Simulation summary

Q: What does r²SCAN give for Mg GB diffusion in fcc Al (along the Σ3(112)[1-10] STGB) (remark: this method missed its lab check)?
A: The segregation energy relative to the most stable site in bulk Al (negative = favourable) is -0.23 eV.